Calculations on zirconium vanadium phosphide (ZrV₃P₂) in I4mm with PET-OMat-S (machine-learned potential) (remark: without LO-TO splitting) yield a top zone-centre optical mode of 415 1/cm.